We ran r2SCAN on orthorhombic Pb5Sn2Se7 (#71) (Immm ordering, 48% unlike pairs) and found that its configurational energy relative to the ordered Immm structure containing 43% unlike pairs is 0.145 meV/atom.